Computed values

Within DFT-r2SCAN, the (001) surface plane of MgCu2SiTe4 in #121 is found to have an ionization potential of 4.8 eV.
Within DFT-r2SCAN, the (100) surface plane of Ta3O7F in #65 is found to have an ionization potential of 7.5 eV.
The (100) surface of NiO in Fm-3m was studied in r2SCAN+rVV10, where its ionization potential equals 4.8 eV. Measurements on NiO (Fm-3m) find an ionisation energy of 5.4 eV.
Within DFT-r2SCAN, the (021) surface of Cd3ZnO4 in Cmmm is found to have an ionization potential of 4.8 eV.